ordered Mg0.5Cd0.5S0.5Te0.25Se0.25 in P4/mmm was studied in r2SCAN, where its lattice constant a equals 3.972 Å, its lattice constant c equals 5.611 Å, its density equals 5.103 g/cm³, its mean distance to the nearest neighbour equals 2.805 Å, its mean distance from Se to its 6 nearest neighbours equals 2.808 Å and its mean distance from Te to its 6 nearest neighbours equals 2.808 Å. A Cu_Co center in Al5CoIr4 in P4/mmm (1 in 4) was studied in PBEsol, where its density of states within about 0.4 eV of the Fermi level equals 0.292 states/eV per atom, its net spin moment of the cell equals 0.000 μB and its largest spin moment on one atom equals 0.000 μB. Within HLE17, a Hf_Ba center in K2NiF4-type ZrBa2O4 (1 in 10) (remark: doubtful: the moment doesn't fit the electron count, so bands are partly filled on this k-mesh) is found to have a net spin moment of the cell of 0.889 μB and a largest spin moment on one atom of 0.240 μB. A Mn_Cd center in CdAs2 in I4122 (1 in 16) was studied in LDA, where its net spin moment of the cell equals 5 μB and its largest spin moment on one atom equals 4.318 μB. Within PBEsol, the (11-20) surface of GdKS2 in R-3m (8.1 Å film) is found to have a largest spin moment on one atom of 6.784 μB. A neutral H_i center in ordered Mg0.25Cd0.5Zn0.25Se in Pm (32-atom cell) was studied in HSE06, where its largest shift of a host atom equals 0.654 Å. The (100) surface of D022 Al3Nb in I4/mmm (3.8 Å film) was studied in PBEsol, where its density of states within about 0.2 eV of the Fermi level equals 0.980 states/eV per atom. A neutral V_Te center (site 2 of 3) in Zn2Pb3S2Te3 in Cm (30-atom cell, from the pure elements) was studied in LDA (remark: doubtful: it includes the strain energy of another functional's geometry), where its formation energy equals 1.83 eV.